Formula  Symmetry  System  Functional  Remark  Mean outward NN displacement Δr around the defect [Å]  Maximum change in position of a host atom [Å]
FeCoSb4  P2/m  neutral Co-on-Fe antisite, 24-atom cell  DFT-PBEsol  -  0.011  0.019
Co3NiSi2  Pmn2_1  v_Si^{0} (next to 8 Co and 2 Ni), 24-atom supercell  DFT-r2SCAN  -  -0.045  0.189
ordered PtSe1.6Te0.4  P-3m1  Se_Pt^{0} (site 1 of 3), 45-atom supercell  r2SCAN+D3(BJ)  -  0.141  0.203
In6AlP4As3  Cm  v_In^{0} (site 5 of 6), 42-atom supercell  DFT-r2SCAN  -  -0.235  0.343
ordered Ga0.75Al0.25P0.625Sb0.375  R3m  Ga_Al^{0} (site 2 of 2), 48-atom supercell  DFT-r2SCAN  -  -0.008  0.027
Y4C2Te  P21/m  neutral Te vacancy, 28-atom cell  DFT-r2SCAN  -  -0.046  0.138
ordered Ba0.25Ca0.75Pd2  P3m1  Ca_Pd^{0} (site 1 of 4), 36-atom supercell  DFT-r2SCAN  -  0.031  0.151
BaAl2S4  P4/nbm  neutral Al vacancy (site 1 of 2), 28-atom cell  DFT-HSE06  -  -0.273  0.676
TiCo2Ni  P4/mmm  neutral Ti-on-Ni antisite, 32-atom cell  DFT-r2SCAN  doubtful  0.066  0.111
ordered Mg0.25Hg0.75Se0.5Te0.5  Pmm2  Te_Hg^{0} (next to 4 Se), 32-atom supercell  DFT-r2SCAN  -  0.152  0.332
NbW6Mo  P4/mmm  v_W^{0} (site 3 of 3), 32-atom supercell  DFT-r2SCAN  -  -0.032  0.093
NbV3O8  Pm  Va_V^{0} (site 1 of 3), 24-atom supercell  DFT-PBEsol  -  0.254  0.623